Computed values

Formula	Case	Functional	Remark	Result
peroxide O-O bond arising from self-trapping of holes (net charge +2) in the amorphous InGaZnO4 network	localized within a few Å of a VBM O site, initial d(O–Zn) = 1.89, 1.98, 2.00, 2.00 Å	DFT-r2SCAN	a learned potential made the glass; not checked against measurements, and a related check on crystals missed; a single hole may be bound too weakly; one site in one model; the holes would rather be in the valence band	U_eff -0.05 eV
near-interface O vacancy in SiO2/4H-SiC(1-100)	1.2 Å deep in the a-SiO2 layer measured from interface 2, bonded to 2 Si	DFT-r2SCAN	one site in one model; the same calculation in HSE06 missed its lab check	disproportionation energy U_eff for 2 D^q → D^(q+1) + D^(q−1), q = +1 0.06 eV